When a nanosheet of Te2 W1 in P6̄m2, No. 187 (3L) is calculated with vdW-DF-cx, the cleavage energy is 0.40 J m⁻².
We ran r2SCAN+D3(BJ) on a nanosheet of Ga2 In1 Te3 in Cm, No. 8 (thickness 1 layer) and found that its cleavage energy is 0.25 J m⁻².
We ran r2SCAN+rVV10 on a nanosheet of O2 Pb1 S2 Sr1 Zn2 in P3m1, No. 156 (thickness 1 layer) and found that its cleavage energy is 2.02 J m⁻².
We ran r2SCAN+D3(BJ) on a nanosheet of Sn1 Te2 in R3̄m, No. 166 (thickness 1 layer) (remark: doubtful: this method may have relaxed the cell to another structure than the given one) and found that its cleavage energy is 0.32 J m⁻².
We ran HSE06+D3 on a nanosheet of S3 Se1 Sn1 Zr1 in Cm, No. 8 (2L) and found that its cleavage energy is 0.22 J m⁻².
We ran MACE-MPA-0+D3(BJ) (machine-learned potential) on a nanosheet of Ga2 S1 Se1 in Pm, No. 6 (2L) and found that its cleavage energy is 0.35 J m⁻².
We ran MACE-MPA-0+D3(BJ) (machine-learned potential) on a sheet of Be2H3BO5 in P1 (2 layers) and found that its cleavage energy is 2.32 J m⁻².
We ran rev-vdW-DF2 on a sheet of InSbS4 in P2/m (3 layers) and found that its cleavage energy is 0.31 J m⁻².
When a nanosheet of S4 Sn1 Zr1 in C2/c, No. 15 (2L) is calculated with DFT-LDA, the cleavage energy is 0.28 J m⁻².
We ran r2SCAN+D3(BJ) on a nanosheet of Mo1 S6 W1 Zr1 in Cm, No. 8 (2L) and found that its cleavage energy is 0.45 J m⁻².
We ran r2SCAN+rVV10 on a nanosheet of Bi2 Ge2 Se5 in P3̄m1, No. 164 (2L) and found that its cleavage energy is 0.29 J m⁻².
When a nanosheet of I6 Li2 Se1 in R3̄, No. 148 (thickness 1 layer) is calculated with r2SCAN+D3(BJ), the cleavage energy is 0.21 J m⁻².